Computed values

[learned potential, on a structure that it relaxed and DFT didn't] Li3NiO4 (space group P41212), (001) surface: H adsorption energy from a machine-learned potential (geometry optimized with that potential, not DFT) = -2.71 eV
[learned potential, on a structure that it relaxed and DFT didn't] monoclinic Li₃Ni₄O₈(001) surface (space group #12): H adsorption energy from a machine-learned potential (geometry optimized with that potential, not DFT) = -1.37 eV